DFT results

formula & symmetry & case & functional & remark & result \\
\hline
low-density a-InGaZnO4 model with ρ = 5.24 g·cm⁻³ & - & In atom (bonded to 6 O at 2.05 to 2.50 Å), quenched sample no. 8, free of defects & DFT (r2SCAN) & such values missed their lab check, which had only other elements; a learned potential made the glass & quadrupole coupling C_Q of ¹¹⁵In 319 MHz; field-gradient asymmetry η 0.64 \\
the reaction Al(CH3)2F* → Al(CH3)2* + F* on Al-terminated RuAl(100) & - & - & optB88-vdW//rev-vdW-DF2 & the same calculation in rev-vdW-DF2 missed its lab check & activation barrier from the adsorbed reactant 0.98 eV; energy of the transition state relative to the gas-phase reactant -0.95 eV \\
non-crystalline In–Ga–Zn oxide with [In]:[Ga]:[Zn] = 1:2:1 & - & O atom (bonded to 2 In, 1 Ga and 1 Zn at 1.87 to 2.48 Å), quenched sample no. 1, free of defects & r²SCAN with semicore states & such values missed their lab check; a learned potential made the glass & quadrupole coupling C_Q of ¹⁷O 3.36 MHz \\
SiMe3(NHSiMe3) adsorbed on Ru(0001), with a quarter layer of O in hcp hollows (2×2) & - & coverage 0.99 per nm², intact & r²SCAN+rVV10 & - & shortest bond from adsorbate H to surface Ru 2.03 Å; largest change in C-H bond length on adsorption 0.027 Å; largest change in Si-C bond length on adsorption 0.025 Å \\
an isolated pair of neutral Li atoms & - & lowest electronic state found, spin-unrestricted & scalar-relativistic r²SCAN & - & expectation value of S² (0.6 Å apart) 2.00; expectation value of S² (0.7 Å apart) 2.00; expectation value of S² (0.8 Å apart) 2.00; expectation value of S² (0.9 Å apart) 2.00; expectation value of S² (1 Å apart) 2.00; expectation value of S² (1.1 Å apart) 2.00 \\
gaseous Zr(NMe2)4(py) & - & py: pyridine & PBE0-D3(BJ) & - & shortest Zr-N distance (centre to ligand) 2.056 Å; longest Zr-N distance (centre to ligand) 2.539 Å; intrinsic atomic orbital charge on the central Zr 1.38 e; Bader charge on the central Zr 2.43 e \\
water attack facilitated by H3PO4(aq) on the SiN_x model cluster Si(NH2)3-NHSiF3 with rupture of the Si–N bond & - & with 3 extra explicit water molecules and 1 M etchant, via an associative route & ωB97M-V/SMD//B3LYP-D4 & this method missed its lab check & Gibbs energy of the fifth intermediate relative to the separated reactants (adduct, 25 °C) -8.2 kJ/mol; Gibbs energy of the sixth transition state relative to the separated reactants (Si-N breaks, 25 °C) 2.9 kJ/mol; Gibbs energy of the product complex relative to the separated reactants (25 °C) -89.7 kJ/mol \\
substrate-free Hf0.5Zr0.5O2 film 6 cation layers thick, cut parallel to the (010) plane of the monoclinic P21/c crystal & - & alternating Hf/Zr layers, coverage of 2 HF per 27 Å² surface cell on each side & r²SCAN+rVV10 & the same calculation in HSE06 missed its lab check; sensitive to the arrangement of H; the k-mesh can miss a band edge & ionisation energy (from the bulk band edge, mean of both faces) 7.58 eV \\
MeSO3H adsorbed on amorphous Si3N4 with 4.3 NH2 and 4.3 NH per nm² & - & coverage 0.86 per nm², reacted: split into CH3SO3 (on Si) and H (on N), 1 O-H bond opened & HSE06-D3//r²SCAN+rVV10 & not checked against measurements; one small patch, and a learned potential made the glass; the surface is metastable, as it has a lower form; other products may be lower & reactive adsorption energy from the gas (negative if exothermic) -1.93 eV \\
clean a-HfO2 & - & etch step *HfBr3 + HBr(g) → *HfBr3-Br + H (on 1 O) (HBr splitting its H-Br bond; once the site has reacted with 3 HBr), lateral cell area of 1.19 nm² & HSE06-D3(BJ)//r²SCAN+rVV10 & not checked against measurements; one patch of a glass that a learned potential made & adsorption energy before reaction (negative if bound) -0.35 eV \\
Ir(C2H4)2Cp/N2H4 thermal ALD process for Ir on Ir(111) & - & doses: 10 Pa for 2 s then 100 Pa for 10 s, with 5 s purges & a mean-field microkinetic model on rev-vdW-DF2 (worse than guessing on published processes) & this model missed its lab check; the model has no sink for the precursor's carbon, so any that stays limits growth; self-limited growth & net Ir growth per cycle (400 °C) 2.0 atoms/nm² \\
F-doped β-Ga2O3 (C2/m, 5.56% of O sites substituted, 3.2×10²¹ cm⁻³) & - & dopants: neutral and periodic, site neighbors: 3 Ga (1 tetrahedral), lattice: undoped r2SCAN, site symmetry: m, SOC: off & TASK on r²SCAN geometries & not checked against measurements; another form is close in energy, and other methods may prefer it & Fermi level above the conduction band edge (undoped host with as many electrons in jellium) 1.837 eV \\
a-SiO2 with 4.1 surface OH sites per nm² & - & band of the Si-O stretch of OH bonded to Si (mixed with the motion of the slab's own bonds; the higher in wavenumber of 2 such; 2 modes per cell) at the reacting site before the step O-H* + O-Hf(C5H5)(NMe2)2* → (O)2Hf(C5H5)(NMe2)* + HNMe2 (earlier: HfCp(NMe2)3 binds at O-H and loses NMe2 as HNMe2), lateral cell size 1.5 nm² & DFT (PBEsol) & one small patch, and a learned potential made the glass & mean length of the stretching bonds 1.607 Å \\
reaction of adsorbed hfac with adsorbed H2O to give adsorbed Hhfac and adsorbed OH on Rh(211) & - & Hhfac: hexafluoroacetylacetone (enol), hfac: hexafluoroacetylacetonate & rev-vdW-DF2 & this method missed its lab check & activation barrier from the separately adsorbed reactants 0.41 eV \\
gas-phase dissociation Ga(allyl)Me⁻ → Ga(allyl) + CH3⁻ & - & - & ωB97M-V//ωB97X-D3(BJ) & not checked against measurements & dissociation energy at 0 K 2.41 eV \\
gaseous GeCl2(NEtMe) & - & name: dichloro(ethylmethylamido)germanium & B2GP-PLYP-D3(BJ)//ωB97X-D3(BJ) & not checked against measurements & vertical ionization energy 8.28 eV; vertical electron affinity 2.07 eV; adiabatic electron affinity 2.97 eV; anion vertical detachment energy 3.84 eV \\
SiO2/4H-SiC structure (polar faces) after nitridation & - & Si atom (bonded to 3 C at 1.89 to 1.90 Å and 1 Si at 2.45 Å; 1.5 Å from the defect's centre; 0.7 Å into the 4H-SiC from the interface at the Si face (0001) of 4H-SiC) at an O vacancy (charge 0; 0.9 Å into the amorphous SiO2 from the interface at the Si face (0001) of 4H-SiC) in a stack & HSE06 ΔSCF & atoms' shifts narrowly missed their lab check; one small model of the interface; the frozen core made Si's shifts 12% too large in test molecules & core-level Si 2p binding-energy shift (relative to the mean line inside the 4H-SiC without the defect) -0.23 eV \\
In-Zn-O in the amorphous phase (In:Zn at. ratio 1:3) & - & Zn atom (bonded to 4 O at 1.89 to 2.07 Å), quenched sample no. 2, free of defects & LAK on r²SCAN geometries & such values missed their lab check; a learned potential made the glass & quadrupole coupling C_Q of ⁶⁷Zn -18.6 MHz \\
bare Pnma-NiSi(010) (shortest cell edge along b) & - & C atom (bonded to O and W; one of 3 alike) of intact adsorbed W(CO)6, at a coverage of 0.89/nm² & RPBE ΔSCF on r²SCAN+rVV10 geometries & its lab check passed, but had no case like this; the thin slab distorts; the surface is metastable, as it has a lower form; a bond of the surface opens & core-level C 1s binding energy (from the Fermi level, calibrated to one measured line) 285.77 eV \\
gaseous GaMe2(OtBu) & - & name: (tert-butoxo)dimethylgallium & ωB97M-V//ωB97X-D3(BJ) & the ion is at best metastable & Ga 4p share of the extra electron's orbital in the relaxed anion 43 %; Ga 4s share of the extra electron's orbital in the relaxed anion 19 %; C 2p share of the extra electron's orbital in the relaxed anion 10 %; H 1s share of the extra electron's orbital in the relaxed anion 6 %; O 2p share of the extra electron's orbital in the relaxed anion 6 %; C 2s share of the extra electron's orbital in the relaxed anion 4 % \\
Mg + Y system (two neutral atoms in free space) & - & lowest state found, V(r)/(Z_1Z_2e²/4πε_0r) & scalar-relativistic r²SCAN & not checked against measurements & screening function (0.5 Å apart) 0.0723; screening function (0.6 Å apart) 0.0490; screening function (0.7 Å apart) 0.0339; screening function (0.8 Å apart) 0.0246; screening function (0.9 Å apart) 0.0187; screening function (1 Å apart) 0.0145 \\
bare Ge(100), with buckled dimers (p(2×2)) & - & reaction HfCl4 → HfCl3* + Cl* (dissociative adsorption), 1.28 nm² cell & HSE06-D3(BJ)//r²SCAN+rVV10 & r2SCAN+rVV10 missed its lab check on barriers & activation barrier (from the adsorbed state) 0.15 eV; transition-state energy (relative to the separated reactants) -1.20 eV; reverse barrier 0.02 eV \\
oxidative attack of ClO⁻ on the Si–Si bond of the Si(SiH3)2(OH)–SiH3 cluster model of Si in water & - & 3 more waters included explicitly, 1 mol dm⁻³ etchant, oxidation proceeds stepwise & PBE0-D3(BJ)/SMD//B3LYP-D4 & this method missed its lab check & Gibbs energy of the reactant complex relative to the separated reactants (25 °C) 13.0 kJ/mol; Gibbs energy of the first transition state relative to the separated reactants (Si-O forms, 25 °C) 40.5 kJ/mol; Gibbs energy of the intermediate relative to the separated reactants (with the bond whole, 25 °C) 30.7 kJ/mol; Gibbs energy of the second transition state relative to the separated reactants (Si-O forms, Si-Si breaks and O-Cl breaks, 25 °C) 36.6 kJ/mol; Gibbs energy of the product complex relative to the separated reactants (25 °C) -454.2 kJ/mol \\
anatase TiO2 with 3 Sc for Ti and 1 interstitial Sc in 12 formula units & - & lowest arrangement found, stress-free, space group P1, the ideal anatase cell's axes a ≤ b & DFT-LDA & not checked against measurements & lattice constant a 3.822 Å; lattice constant b 3.909 Å; lattice constant c 9.493 Å; volume per formula unit 35.46 Å³; largest deviation of a cell angle from 90° 0.3 degrees \\
reaction Ti(CH3CH(CH3)O)2(NH)* + H* → Ti(CH3CH(CH3)O)(NH)* + CH3CH(CH3)OH* on N/Ti-terminated TiN(100) & - & - & harmonic transition-state theory on r²SCAN+rVV10//rev-vdW-DF2 & the same calculation in rev-vdW-DF2 missed its lab check on barriers; the saddle is only one stage's, and another may be higher; DFT didn't follow the whole path & log10 of the forward rate constant in s⁻¹ (200 °C, per site at unit coverages) -7.1; log10 of the forward rate constant in s⁻¹ (300 °C, per site at unit coverages) -3.7; log10 of the forward rate constant in s⁻¹ (400 °C, per site at unit coverages) -1.3 \\
the reaction SiH4* → SiH3* + H* on Si-terminated NiSi2(111) & - & - & rev-vdW-DF2 & this method missed its lab check & activation barrier from the adsorbed reactant 0.81 eV; energy of the transition state relative to the gas-phase reactant 0.61 eV \\
BN (boron nitride) & F-43m, no. 216 & tungsten at the boron position, defect density 1e20 cm-3, +1 charge state, 2 unpaired spins, electron-phonon scattering not included & PBEsol (partly with r²SCAN force constants) + T-matrix and Boltzmann transport & the same calculation in r2SCAN missed its lab check on dopants that give free carriers; the defect's scattering is probably a little low; leaves out scattering by the defect's spin or reorientation; from a small supercell, whose images affect the defect strongly & mean phonon-defect scattering rate from the force-constant change alone (3 THz) 0.73 ns⁻¹; mean phonon-defect scattering rate from the force-constant change alone (4 THz) 2.7 ns⁻¹; mean phonon-defect scattering rate from the force-constant change alone (6 THz) 27 ns⁻¹; mean phonon-defect scattering rate from the force-constant change alone (8 THz) 320 ns⁻¹; mean phonon-defect scattering rate from the force-constant change alone (12 THz) 150 ns⁻¹; mean phonon-defect scattering rate from the force-constant change alone (16 THz) 130 ns⁻¹ \\
Br-substituted m-ZrO2(-111), initially bare, with 6.8 O per nm² removed and 2 Br added for each & - & lateral cell area of 1.33 nm² & r²SCAN+rVV10 & a rebuilt layer, which a real surface needn't reach; from a provisional projection & mean ICOHP of the intact back bonds to O before the modification (surface Zr bonded to 1 Br of the added atoms) -4.08 eV; mean ICOHP of the intact back bonds to O after the modification (surface Zr bonded to 1 Br of the added atoms) -4.30 eV \\
clean Au(111) single-crystal surface & - & ordered monolayer of the alkyne C10H18 (R-C≡CH → RCC* + ½ H2, R = octyl), 5.49 × 10¹⁴ molecules/cm², 2 per cell & BEEF-vdW on rev-vdW-DF2 geometries & not checked against measurements; without the herringbone reconstruction & reaction energy per molecule (from the uncoated surface and the gas, negative if favourable) 0.20 eV; work function of the uncoated surface 5.37 eV \\
Si (elemental silicon) & - & boron on a lattice site complexed with aluminum on a lattice site, lowest-energy configuration for each charge state & hybrid DFT (HSE06) & the pair may not be bound & transition level above valence band (-1/-2) 0.46 eV; pressure coefficient of the transition level's height above the valence band (-1/-2) -7 meV/GPa; pressure coefficient of the transition level's depth below the conduction band (-1/-2) -11 meV/GPa \\
Cu substituting for Al at the Σ5 (310)[001] symmetric tilt grain boundary in L1_2-Al3Sc & - & one Al atom replaced by solute per 1.06 nm² of GB, 1.8 Å from the boundary plane & DFT (r2SCAN) & not checked against measurements & segregation energy from a substitutional site in bulk Al3Sc (negative if bound) -0.16 eV \\
anatase TiO2 & - & (100) film at +1% biaxial strain, space group Imma, the ideal anatase cell's axes & PBEsol on r²SCAN+rVV10 geometries & this method missed its lab check & optical permittivity along a 6.97; optical permittivity along b 6.76; optical permittivity along c 6.29 \\